DFT results

gaseous TiCl4(PH3), name: tetrachloro(phosphine)titanium by PBE0-D3(BJ)//ωB97X-D3(BJ) (remark: not checked against measurements) → vertical ionization energy 9.87 eV, vertical electron affinity 2.25 eV, adiabatic electron affinity 2.74 eV, anion vertical detachment energy 3.10 eV
cyclic adsorbate cyclo[C(CH2CH3)CH2CH2CH2CH2CH2] on a Ru(10-15) slab by rev-vdW-DF2 → shortest bond from adsorbate C to surface Ru 2.13 Å, shortest bond from adsorbate H to surface Ru 1.88 Å, longest C-C bond length within the adsorbate 1.53 Å, C-H bond length within the adsorbate 1.19 Å
gaseous AlHMe, name: hydrido(methyl)aluminium by r2SCAN-D4//ωB97X-D3(BJ) (remark: not checked against measurements) → vertical ionization energy 7.53 eV, vertical electron affinity 0.45 eV, adiabatic electron affinity 0.77 eV, anion vertical detachment energy 1.02 eV
reaction MoCpN* → Mo(Cp)* + N* on Mo(111) by harmonic transition-state theory on RPBE//rev-vdW-DF2 → log10 of the forward rate constant in s⁻¹ (200 °C) 5.0, log10 of the forward rate constant in s⁻¹ (300 °C) 6.4, log10 of the forward rate constant in s⁻¹ (400 °C) 7.3, log10 of the backward rate constant in s⁻¹ (300 °C, per site at unit coverages) 2.7
methylated a-SiO2 representing SiOCH, with surface densities of 2.8 nm⁻² for Si-CH3 and 1.4 nm⁻² for OH, reaction O-H* + Ru(PhEt)(Et-chd) → O-Ru(PhEt)(Et-chd·H)* (Ru(PhEt)(Et-chd) = (1-ethyl-1,4-cyclohexadiene)(ethylbenzene)ruthenium) at a full inhibitor layer of acetic acid (bound by AcOH + OH* → C2H3O2* + H2O; 0.7 per nm²), A = 1.45 nm² per cell by r2SCAN+rVV10 (remark: one patch of a glass that a learned potential made; the slab may have a lower form) → reacting H-C distance at the transition state 1.15 Å, reacting Ru-O distance at the transition state 2.80 Å, reacting O-H distance at the transition state 1.72 Å, reacting Ru-C distance at the transition state 2.43 Å
amorphous Ga-Zn mixed oxide with a molar Ga-to-Zn ratio of 1:2, O atom (bonded to 4 Zn; 3.01 Å from the defect) at an O vacancy holding one H (charge -1; as H on metal; the missing O was bonded to 4 Zn; nearest metals Zn at 1.6 Å, Zn at 1.8 Å, Zn at 1.9 Å, Zn at 2.1 Å and Zn at 2.9 Å) by LAK on r2SCAN geometries (remark: such values missed their lab check; a learned potential made the glass; it may ionize in a larger cell; metals trap two of the electrons, and in HSE06 such forms are almost never as stable as charge +1) → quadrupole coupling C_Q of ¹⁷O -2.44 MHz
adsorbate-free Ge(100) with buckled Ge-Ge dimers in a p(2×2) arrangement, surface Ge atom (bonded to 3 Ge, and to Si of the adsorbate; 0.4 Å below the adsorbate-free surface's top heavy atom) beside reacted trisilylamine (split into H8NSi3 (on Ge) and H (on Ge)), θ = 0.78 nm⁻² by HSE06 ΔSCF on r2SCAN+rVV10 geometries (remark: its lab check passed, but had no case like this; a 3p hole stands in for the 3d one; other products may be lower) → core-level Ge 3d5/2 binding energy (from the vacuum level of the adsorbate-free surface, calibrated to one measured line) 33.95 eV, core-level Ge 3d5/2 binding-energy shift (relative to the substrate's own line) 0.12 eV
bare m-HfO2(-111) surface, ordered monolayer of the carboxylic acid C9H18O2 (R-COOH → RCOO* + H*, R = octyl, H* on a surface anion), grafting density 4.58 molecules/nm², 2 per simulation cell by BEEF-vdW on rev-vdW-DF2 geometries (remark: this kind of calculation missed its lab check; such changes were mostly too negative) → change in work function on coating (the step in the vacuum level, with no band bending) -1.43 eV
gas-phase reaction SiHMe(OEt)2 + NH3 → SiHMe(NH2)(OEt) + EtOH by r2SCAN-D4//PBE0-D3(BJ) (remark: not checked against measurements) → reaction enthalpy at 298 K 48.9 kJ/mol
polar orthorhombic (Pca21) Hf0.5Zr0.5O2 with Ti on 6.25% of the cation sites, clamped to the polar phase's (111) plane at -1% biaxial strain, in its own lowest orientation, one quasi-random Hf15Zr15Ti2O64 cell by r2SCAN+rVV10 (remark: not checked against measurements) → shortest edge of the pseudocubic cell 5.000 Å, middle edge of the pseudocubic cell 5.031 Å, longest edge of the pseudocubic cell 5.217 Å
SiHI2* → SiHI* + I* on the Si-terminated (10-11) surface of hexagonal MoSi2 by optB88-vdW//rev-vdW-DF2 (remark: the same calculation in rev-vdW-DF2 missed its lab check; the surface itself rearranges; an adsorbate has partly split) → activation barrier from the adsorbed reactant 0.10 eV
W (tungsten) (space group Im-3m, no. 229), substitutional Nb on the W site at the 1/2⟨111⟩ screw dislocation, dislocation with b = 1/2⟨111⟩ lying along ⟨111⟩, defect–image distance 8.2 Å along the line by r2SCAN on PBEsol geometries (remark: this method missed its lab check; only the best place tried, as it's hardly bound or is repelled) → binding energy to the dislocation (positive if they attract) 0.03 eV
4H-SiC(11-20) that is otherwise covered with H, reaction SiH4(g) → SiH3* + H* (dissociative adsorption; SiH3 goes to the C atom and H to the Si atom) at two bonded surface atoms (bare Si and bare C), A = 1.07 nm² per surface cell by HSE06-D3(BJ)//r2SCAN+rVV10 (remark: r2SCAN+rVV10 missed its lab check on barriers) → activation barrier (from the adsorbed state) 0.09 eV, transition-state energy (relative to the separated reactants) -0.44 eV, reverse barrier 2.53 eV, overall barrier (largest rise from any state to a later one) 0.09 eV
an isolated pair of neutral Cs and Ta atoms, lowest electronic state found, head-on collision, by centre-of-mass energy by scalar-relativistic MP2 (remark: not checked against measurements; lacks spin-orbit coupling, which matters here; less sure, as one determinant describes the pair poorly) → distance of closest approach (at 1 eV) 2.372 Å, distance of closest approach (at 3 eV) 2.157 Å, distance of closest approach (at 10 eV) 1.866 Å
NH2/NH-terminated amorphous Si3N4 (4.3 NH2/nm², 4.3 NH/nm²), 1-octanethiol adsorbed, 2.33 nm² surface unit cell, gas-phase pressure of 10 Pa by transition-state theory on r2SCAN+rVV10 (remark: not checked against measurements; one patch of a glass that a learned potential made; the slab has a lower form) → log10 of the equilibrium fractional coverage by the intact molecule, ignoring reactions (250 °C) -6.0
amorphous InGaZnO4 quenched at 3 K/ps, O atom (bonded to 2 In and 1 Zn; to 2 In, 1 Ga and 1 Zn without the defect; 2.65 Å from the defect) at an O vacancy (charge 0; the missing O was bonded to 2 In, 1 Ga and 1 Zn; nearest metals Zn at 1.5 Å, In at 1.9 Å, Ga at 2.1 Å, In at 3.0 Å and Ga at 3.6 Å) by HSE06 on r2SCAN geometries (remark: such values missed their lab check; a learned potential made the glass; includes a lasting rearrangement of the glass; the sign means little, as η is near 1) → quadrupole coupling C_Q of ¹⁷O -3.16 MHz
ZnBr2 (zinc bromide) (space group I4_1/acd, no. 142) by r2SCAN+rVV10//rev-vdW-DF2 (remark: not checked against measurements) → harmonic enthalpy of formation at 298 K (from solid Zn and Br2 gas at 1 bar) -1.207 eV/atom
amorphous In-Ga-Zn oxide (In:Ga:Zn = 1:1:2), O atom (bonded to 2 In and 1 Zn at 1.92 to 2.12 Å), defect-free, quenched sample 2 by LAK on r2SCAN geometries (remark: such values missed their lab check; a learned potential made the glass) → quadrupole coupling C_Q of ¹⁷O 3.92 MHz
electron-impact dissociative attachment of RhCl(CO)2 gas forming Rh(CO)2 and Cl⁻ by ωB97M-V//ωB97X-D3(BJ) (remark: not checked against measurements) → thermochemical threshold energy at 0 K 0.09 eV
Cu interstitial in a-Ru80P20, largest-void insertion with ionic relaxation, mean of the per-site values by DFT-r2SCAN (remark: this method missed its lab check; a learned potential made the glass; other atoms move most in some hops; single hops understate the barrier to diffusion) → barrier of the easiest single hop 1.04 eV
copper atom in place of scandium at the Σ5 [001](210) symmetric tilt grain boundary in L12 Al3Sc, one impurity atom per 1.12 nm² by RPBE (remark: not checked against measurements) → Rice-Wang change in the work of separation per solute atom (negative if embrittling) (solute left where the cleavage finds it) 0.36 eV
bare RuAl(110), Pt atom (in C8H12Pt; bonded to 3 C, and to Al and 2 Ru of the surface) of reacted Pt(MeCp)Me3 (split into C8H12Pt (on Al and Ru), CH3 (on Al and Ru) and H (on Ru)), coverage 1.00 per nm² by r2SCAN ΔSCF on r2SCAN+rVV10 geometries (remark: not checked against measurements; other products may be lower; less sure for a transition metal in a compound) → core-level Pt 4f7/2 binding-energy shift (relative to Pt bonded to 8 C in gaseous Pt(MeCp)Me3, after adding the adsorbate-free surface's work function) -2.05 eV, initial-state part of the Pt 4f7/2 shift (relative to Pt bonded to 8 C in gaseous Pt(MeCp)Me3, after adding the adsorbate-free surface's work function) 0.57 eV, final-state (screening) part of the Pt 4f7/2 shift (relative to Pt bonded to 8 C in gaseous Pt(MeCp)Me3, after adding the adsorbate-free surface's work function) -2.62 eV
TiN(111) ending in a complete oxygen layer at the would-be nitrogen sites, with every third O atom bonded to H, reaction O-H* + HfCl4 → O-HfCl3* + HCl, A = 0.93 nm² per cell by RPBE//r2SCAN+rVV10 (remark: not checked against measurements; other bonds change too) → reaction energy (from the separated reactants to the adsorbed products) 0.04 eV, reaction energy (from the separated reactants to the separated products) -0.08 eV, desorption energy of the gaseous product -0.12 eV
an isolated pair of neutral H and Si atoms, lowest electronic state found, relative to the separate atoms by scalar-relativistic ωB97M-V (remark: not checked against measurements) → interaction energy (0.05 Å apart) 2939.3 eV, interaction energy (0.07 Å apart) 1894.7 eV, interaction energy (0.1 Å apart) 1145.4 eV, interaction energy (0.125 Å apart) 811.9 eV, interaction energy (0.15 Å apart) 600.2 eV, interaction energy (0.2 Å apart) 358.2 eV